crystal, space group, case, experiment, method, remark, result
CuPt-ordered InGaAs2, -, "(11-20) slab, 6.2 Å thin film", -, PW91, -, IP 4.98 eV
AuAl, "P21/m, No. 11", "(010) slab, 3.5 Å thin film", -, PET-OMat-S (machine-learned potential), -, surface energy 0.84 J/m²
In6Se5S, "Cm, No. 8", "2D sheet, 1-layer slab", -, r2SCAN+D3(BJ), -, electron affinity (EA) 4.24 eV
GeSSe, "P3m1, No. 156", "2D sheet, 2-layer stack", -, TPSS, doubtful, electron affinity (EA) 6.01 eV
TaNbC, "P3m1, No. 156", "(11-20) slab, 9.3 Å thin film", -, r2SCAN, -, vacuum work function 3.46 eV
Hf2Zr2C3, "R3m, No. 160", "neutral carbon-site vacancy (site 2 of 3), 28-atom cell, μi = μi(pure element)", -, PBEsol, -, formation energy E_f 2.05 eV
AlInGa2Zn2O8, Pm, -, -, LDA, -, ρ 6.010 g/cc; mean nearest-neighbour (NN) spacing 1.923 Å; a-axis lattice constant 5.555 Å; cell parameter along the b axis 3.178 Å; lattice parameter c 8.643 Å; interaxial angle β in the conventional cell 102.1 degrees
PdSeS, "P21/c, No. 14", -, -, r2SCAN+rVV10, -, calculated E_LUMO − E_HOMO 0.017 eV
Ge7Si, R3, -, -, GFN1-xTB (tight binding), -, electronic DOS in a window of about ±0.4 eV centered on the Fermi energy 0.197 states/eV per atom
Ag2Se, "P212121, No. 19", "(001) slab, 15.4 Å thin film", -, PBE, -, vacuum work function 5.02 eV
MoSi2-type Ti2Zn, "I4/mmm, No. 139", "(110) slab, 8.5 Å thin film", -, RPBE, doubtful: it includes the strain energy of another functional's geometry, surface energy 2.02 J/m²
HP3-SiS2, -, "(110) slab, 9.7 Å thin film", -, HSEsol, -, IP 7.48 eV
TiNb4AlC2, "P-6m2, No. 187", "(11-20) slab, 6.1 Å thin film", -, PBEsol, -, vacuum work function 3.53 eV
NbFeSb half-Heusler, -, "(110) slab, 4.2 Å thin film", -, r2SCAN, doubtful: it includes the strain energy of another functional's geometry, surface energy 1.99 J/m²
WMnCo2P2, "Pmn21, No. 31", "(100) slab, 3.5 Å thin film", -, PBEsol, -, calculated electronic band gap 0.00 eV
HfSTe, "P-3m1, No. 164", -, -, PBE+D3(BJ), -, volume 24.8 Å^3/atom
NiAs-type NiS, -, -, "formation enthalpy -92.8 kJ/mol (NiAs type, 298 K)", PET-OMat-S (machine-learned potential), -, formation energy from the elements -0.28 eV/atom
ZrTiSi4, C2/m, -, -, r2SCAN, -, volume 15.5 Å^3/atom
AgAuCd2Sb2, R3m, -, -, PBE, -, electronic DOS in a window of about ±0.2 eV centered on the Fermi energy 0.301 states/eV per atom
CdHg4ZnSe6, "Cm, No. 8", -, -, MACE-MPA-0 (machine-learned potential), -, volume 29.5 Å^3/atom
TaSiC2, "P63mc, No. 186", "neutral silicon-on-carbon antisite defect (3-fold site), 32-atom supercell", -, PBE, -, average outward relaxation of the first-neighbor shell around the defect 0.139 Å; maximum host-atom displacement Δr_max 0.798 Å
W2GeSi3, "P4mm, No. 99", "(110) slab, 4.6 Å thin film", -, r2SCAN, doubtful, electronic DOS in a window of about ±0.2 eV centered on the Fermi energy 0.695 states/eV per atom
SiGe, P1, "neutral H interstitial, 32-atom cell", -, PBEsol, -, maximum host-atom displacement Δr_max 0.469 Å
BN, "P-6m2, No. 187", "neutral native boron interstitial, 36-atom simulation cell, -3% equibiaxial strain parallel to (0001)", -, rev-vdW-DF2, -, net spin magnetic moment per cell 1 μ_B; largest atomic spin magnetic moment 0.312 μ_B